Formula  Space group  System  Method  PBEsol rms displacement of Th along one axis at 298 K [angstrom]
trigonal ThLu2O4F2  P-3m1  element: Th  PBEsol, harmonic  0.055